DFT results

When C8H12N2S2Zn2 [No. 36] is calculated with r2SCAN+rVV10, the effective hole mass along the crystallographic c axis is 1.0 mₑ and the hole effective mass along b is 1.9 mₑ.
We ran r²SCAN on lithium hexafluorotitanate [No. 136] and found that its m* of holes parallel to the (001) plane is 3.8 mₑ and its effective hole mass along the crystallographic c axis is 5.1 mₑ.